DFT results

gallium zinc oxide (amorphous, 1 Ga per 1 Zn), random O atom, defect-free
functional: r²SCAN with a full core hole
remark: such values missed their lab check; a learned potential made the glass
1σ scatter in the centre of gravity of the oxygen K-edge absorption among 64 sites: 0.21 eV
spectral centroid E$_{c}$ of the O K-edge absorption over 528–548 eV at 1 eV broadening, calibrated using the measured ZnO peak and averaged over the 27 sites with 2 Ga + 1 Zn coordination: 538.78 eV
spectral centroid E$_{c}$ of the O K-edge absorption over 528–548 eV at 1 eV broadening, calibrated using the measured ZnO peak and averaged over the 5 sites with 2 Ga + 2 Zn coordination: 538.76 eV
E$_{centroid}$ (O K-edge XAS, 528–548 eV, 1 eV broadening, calibrated to expt. ZnO peak, avg. of the 5 sites bonded to 3 Ga): 538.80 eV
spectral centroid E$_{c}$ of the O K-edge absorption over 528–548 eV at 1 eV broadening, calibrated using the measured ZnO peak and averaged over the 12 sites with 1 Ga + 2 Zn coordination: 538.65 eV
spectral centroid E$_{c}$ of the O K-edge absorption over 528–548 eV at 1 eV broadening, calibrated using the measured ZnO peak and averaged over the 12 sites with 1 Ga + 3 Zn coordination: 538.55 eV